Computed values

the reaction cyclo[C(C(C)(CH2))CCC(CH2)CHCH]* → cyclo[C(CC)CCC(CH2)CHCH]* + CH2* on Ru(10-15) was studied in harmonic transition-state theory on RPBE//rev-vdW-DF2, where its log10 of the forward rate constant in s⁻¹ (200 °C) equals -1.3, its log10 of the forward rate constant in s⁻¹ (300 °C) equals 1.3, its log10 of the forward rate constant in s⁻¹ (400 °C) equals 3.1 and its log10 of the backward rate constant in s⁻¹ (300 °C, per site at unit coverages) equals 3.2.
the reaction CHCHCHCHCHO* + O* → CHCHCHCHCO* + OH* on Rh(111) was studied in harmonic transition-state theory on RPBE//rev-vdW-DF2 (remark: a lower path, on which other bonds change too, may exist), where its log10 of the forward rate constant in s⁻¹ (200 °C, per site at unit coverages) equals -3.2, its log10 of the forward rate constant in s⁻¹ (300 °C, per site at unit coverages) equals -0.3, its log10 of the forward rate constant in s⁻¹ (400 °C, per site at unit coverages) equals 1.8 and its log10 of the backward rate constant in s⁻¹ (300 °C, per site at unit coverages) equals -2.4.